Computed values

rev-vdW-DF2 gives Fe_6 on clean Si(100)-p(2×2) with buckled dimers (most stable structure located, not reacted with the substrate) (remark: the same calculation in r2SCAN+rVV10 missed its lab check; an atom lies within the surface; the lowest form lies wholly beneath the top layer; includes a change of depth between the clusters; a larger cell may hold a lower, longer shape; rests on an intact structure that is metastable against reacting with the surface; a cluster reacted with the surface in this method; its magnetic state differs between methods; the flat form isn't level) an energy to split into adsorbed clusters of 3 and 3 atoms of 2.54 eV.